Calculated properties

When an O atom (neighbours Ga at 1.84 Å (which has 4 O), Ga at 1.89 Å (4 O), Ga at 1.92 Å (4 O)) in amorphous InGaZnO4 of low density (4.75 g/cm³) (defect-free, quenched sample 7, 1 eV broadening, energy scale calibrated to ZnO's measured peak) is calculated with LAK with a full core hole on r2SCAN geometries (remark: not checked against measurements; a learned potential made the glass), the X-ray absorption cross section at the single peak of the oxygen K edge is 1.31 Mb.